silicon ad-atom on a free-standing single sheet of hexagonal BN / dielectric-dependent range-separated hybrid r²SCAN (remark: the conduction band edge is a weakly bound state; a charge is only barely stable; such values missed their lab check) / (2+/+) defect level below the bottom of the conduction band 7.68 eV
molecular O₂ at an interstitial site in a-In-Zn-O (In:Zn atomic ratio 2:1), at a site beside a void where it rests at charge 0 as a triplet O2 molecule, with O bonded to Zn at 2.20 Å, and O bonded to Zn at 2.22 Å / HSE06 (relaxed in HSE06) (remark: a learned potential made the glass; not checked against measurements, and a related check on crystals missed; one site in one model; includes a lasting rearrangement of the glass) / (0/−) defect level below the bottom of the conduction band 0.87 eV / (−/2−) defect level below the bottom of the conduction band 0.65 eV